Simulation summary

r2SCAN+rVV10 run on GaSiTe (R-3m), at 300 K finished: frequency below which phonons contribute 50% of κ_L in 100 nm grains = 71 cm^-1, frequency below which phonons contribute 90% of κ_L in 100 nm grains = 193 cm^-1
r2SCAN+rVV10 run on CdSnSbAs (Cc), at 300 K finished: frequency below which phonons contribute 50% of κ_L in 100 nm grains = 41 cm^-1, frequency below which phonons contribute 90% of κ_L in 100 nm grains = 98 cm^-1
r²SCAN run on SmCuO2 (R-3m), at 300 K finished: frequency below which phonons contribute 50% of κ_L in 100 nm grains = 61 cm^-1, frequency below which phonons contribute 90% of κ_L in 100 nm grains = 168 cm^-1
r2SCAN+rVV10 run on YAuSe2 (Pmn21), at 300 K finished: frequency below which phonons contribute 50% of κ_L in 100 nm grains = 60 cm^-1, frequency below which phonons contribute 90% of κ_L in 100 nm grains = 129 cm^-1
r²SCAN run on theta-aluminum oxide, at 600 K finished: frequency below which phonons contribute 50% of κ_L in 100 nm grains = 212 cm^-1, frequency below which phonons contribute 90% of κ_L in 100 nm grains = 482 cm^-1
r²SCAN run on La3MnInS7 (P63), at 300 K finished: frequency below which phonons contribute 50% of κ_L in 100 nm grains = 35 cm^-1, frequency below which phonons contribute 90% of κ_L in 100 nm grains = 96 cm^-1
r2SCAN+U run on CuCoAlO4 (P4122), at 300 K finished: frequency below which phonons contribute 50% of κ_L in 100 nm grains = 108 cm^-1, frequency below which phonons contribute 90% of κ_L in 100 nm grains = 232 cm^-1
r2SCAN+rVV10 run on Ba5CaTe6 (C2/m), at 300 K finished: frequency below which phonons contribute 50% of κ_L in 100 nm grains = 46 cm^-1, frequency below which phonons contribute 90% of κ_L in 100 nm grains = 83 cm^-1
r²SCAN run on α-lithium aluminum oxide, at 300 K finished: frequency below which phonons contribute 50% of κ_L in 100 nm grains = 248 cm^-1, frequency below which phonons contribute 90% of κ_L in 100 nm grains = 495 cm^-1
r²SCAN run on yttrium oxytelluride (Y2O2Te) (Fddd), at 300 K finished: frequency below which phonons contribute 50% of κ_L in 100 nm grains = 74 cm^-1, frequency below which phonons contribute 90% of κ_L in 100 nm grains = 198 cm^-1
r²SCAN run on Ca2NiN2 (I4/mmm), at 600 K finished: frequency below which phonons contribute 50% of κ_L in 100 nm grains = 126 cm^-1, frequency below which phonons contribute 90% of κ_L in 100 nm grains = 246 cm^-1
r2SCAN+U run on calcite-type VBO3 (R-3c), at 600 K finished: frequency below which phonons contribute 50% of κ_L in 100 nm grains = 171 cm^-1, frequency below which phonons contribute 90% of κ_L in 100 nm grains = 316 cm^-1
r2SCAN+rVV10 run on Sr2OTe (P4/nmm), at 300 K finished: frequency below which phonons contribute 50% of κ_L in 100 nm grains = 68 cm^-1, frequency below which phonons contribute 90% of κ_L in 100 nm grains = 162 cm^-1
r2SCAN+U run on MnO(OH) (Pnma), at 300 K finished: frequency below which phonons contribute 50% of κ_L in 100 nm grains = 142 cm^-1, frequency below which phonons contribute 90% of κ_L in 100 nm grains = 299 cm^-1
r²SCAN run on CaHgO2 (R-3m), at 600 K finished: frequency below which phonons contribute 50% of κ_L in 100 nm grains = 79 cm^-1, frequency below which phonons contribute 90% of κ_L in 100 nm grains = 210 cm^-1
r2SCAN+U run on PdCrSbO6 (P42nm), at 600 K finished: frequency below which phonons contribute 50% of κ_L in 100 nm grains = 119 cm^-1, frequency below which phonons contribute 90% of κ_L in 100 nm grains = 266 cm^-1
r2SCAN+rVV10 run on Ba3NbP3O (Pnma), at 600 K finished: frequency below which phonons contribute 50% of κ_L in 100 nm grains = 37 cm^-1, frequency below which phonons contribute 90% of κ_L in 100 nm grains = 91 cm^-1
r2SCAN+rVV10 run on AuInSe2 (P42/m), at 300 K finished: frequency below which phonons contribute 50% of κ_L in 100 nm grains = 28 cm^-1, frequency below which phonons contribute 90% of κ_L in 100 nm grains = 109 cm^-1
r2SCAN+U run on La2TiVO6 (P21/c), at 300 K finished: frequency below which phonons contribute 50% of κ_L in 100 nm grains = 65 cm^-1, frequency below which phonons contribute 90% of κ_L in 100 nm grains = 247 cm^-1
r²SCAN run on MgNb4O10 (P1), at 300 K finished: frequency below which phonons contribute 50% of κ_L in 100 nm grains = 84 cm^-1, frequency below which phonons contribute 90% of κ_L in 100 nm grains = 241 cm^-1
r2SCAN+U run on ilmenite cobalt(II) titanate, at 300 K finished: frequency below which phonons contribute 50% of κ_L in 100 nm grains = 107 cm^-1, frequency below which phonons contribute 90% of κ_L in 100 nm grains = 265 cm^-1
r2SCAN+rVV10 run on BaAu2SiTe4 (I222), at 300 K finished: frequency below which phonons contribute 50% of κ_L in 100 nm grains = 29 cm^-1, frequency below which phonons contribute 90% of κ_L in 100 nm grains = 74 cm^-1
r2SCAN+rVV10 run on Pb2Bi2Te5 (P-3m1), at 300 K finished: frequency below which phonons contribute 50% of κ_L in 100 nm grains = 33 cm^-1, frequency below which phonons contribute 90% of κ_L in 100 nm grains = 60 cm^-1
r²SCAN run on CuAlZrS4 (Imma), at 300 K finished: frequency below which phonons contribute 50% of κ_L in 100 nm grains = 55 cm^-1, frequency below which phonons contribute 90% of κ_L in 100 nm grains = 176 cm^-1
r2SCAN+U run on NiMnP2O7 (C2), at 300 K finished: frequency below which phonons contribute 50% of κ_L in 100 nm grains = 147 cm^-1, frequency below which phonons contribute 90% of κ_L in 100 nm grains = 427 cm^-1
r2SCAN+U+rVV10 run on K3VBr6 (R-3c), at 300 K finished: frequency below which phonons contribute 50% of κ_L in 100 nm grains = 25 cm^-1, frequency below which phonons contribute 90% of κ_L in 100 nm grains = 89 cm^-1
r2SCAN+rVV10 run on ZrSnO3 (R-3), at 300 K finished: frequency below which phonons contribute 50% of κ_L in 100 nm grains = 61 cm^-1, frequency below which phonons contribute 90% of κ_L in 100 nm grains = 164 cm^-1
r²SCAN run on Na2PtTeO6 (P-31c), at 300 K finished: frequency below which phonons contribute 50% of κ_L in 100 nm grains = 85 cm^-1, frequency below which phonons contribute 90% of κ_L in 100 nm grains = 165 cm^-1
r2SCAN+rVV10 run on Al2SeS2 (C2/m), at 600 K finished: frequency below which phonons contribute 50% of κ_L in 100 nm grains = 93 cm^-1, frequency below which phonons contribute 90% of κ_L in 100 nm grains = 224 cm^-1
r2SCAN+rVV10 run on Sr4TeSe3 (P2/c), at 300 K finished: frequency below which phonons contribute 50% of κ_L in 100 nm grains = 63 cm^-1, frequency below which phonons contribute 90% of κ_L in 100 nm grains = 107 cm^-1
r2SCAN+U+rVV10 run on alpha-VTeO4 (P21/c), at 300 K finished: frequency below which phonons contribute 50% of κ_L in 100 nm grains = 70 cm^-1, frequency below which phonons contribute 90% of κ_L in 100 nm grains = 316 cm^-1
r²SCAN run on 27R-silicon carbide, at 600 K finished: frequency below which phonons contribute 50% of κ_L in 100 nm grains = 293 cm^-1, frequency below which phonons contribute 90% of κ_L in 100 nm grains = 472 cm^-1